Calculated properties

Q: What does HSE06 give for rhombohedral Hg2Cd3S4Se (R3m, rhombohedral) ((0001) in-plane biaxial strain of +1%)?
A: The volume per atom is 27 Å³ per atom.